First-principles data

bare TiN (100) substrate, surface Ti atom (bonded to 5 N, and to Cl of the adsorbate; 0.1 Å below the adsorbate-free surface's top heavy atom; one of 3 alike) beside the adsorbed product of the step ZrCl4 → ZrCl3* + Cl*, adsorbed at a surface density of 0.86 × 10¹⁴ per cm²
functional: r2SCAN ΔSCF on r2SCAN+rVV10 geometries
remark: its lab check passed, but had no case like this; the product may have lower forms
EB(Ti 2p3/2) − EB(substrate Ti 2p3/2): 0.07 eV
initial-state component of the Ti 2p3/2 binding energy shift with respect to the substrate line: 0.15 eV
final-state contribution to the Ti 2p3/2 core-level shift relative to the substrate peak: -0.08 eV